First-principles data

crystal & case & method & remark & stable charge state q for E$_{F}$ = E$_{V}$ (Si) [e] & equilibrium charge state at E$_{F}$ = E$_{C}$ in Si [e] \\
\hline
N on Si's site near the interface of SiO2 on Si(001) & 2.8 Å into the Si from interface 1 & HISS & one site in one model; shallow levels aren't counted; includes a wider rearrangement of the stack & 1 & -1 \\